* Ga₄BAs₃Sb₂ [No. 160]: HISS electron effective mass m* 0.10 mₑ
* Ba₇Sb₄O [No. 12]: r2SCAN electron effective mass m* 0.96 mₑ
* AlGaIn₂Te₄ [No. 5]: r²SCAN+rVV10+SOC electron effective mass m* 0.33 mₑ
* CdPbBr₂I₂ [No. 12]: HSE06+D3(BJ) electron effective mass m* 0.37 mₑ
* Al₄LuLa₃O₁₂ [No. 229]: HSE06 electron effective mass m* 0.45 mₑ
* Cd₄SeS₂Te [No. 8]: LDA (remark: doubtful: the gap is so narrow that the bands may be inverted) electron effective mass m* 0.06 mₑ
* ZrHf₃S₂Se₆ [No. 6], nanosheet, 2-layer-thick film: r²SCAN+D3(BJ) (remark: doubtful) electron effective mass m* 0.42 mₑ
* AlGa₂In₂Sb₅ [No. 119]: r²SCAN+D3(BJ) electron effective mass m* 0.03 mₑ